First-principles data

crystal & lab value & functional & calculated Eg [eV] \\
\hline
NiAs-type AlAs & AlAs (cubic, F-43m): band gap = 2.16 eV (indirect) & hybrid DFT (HSE06) & 0.00 \\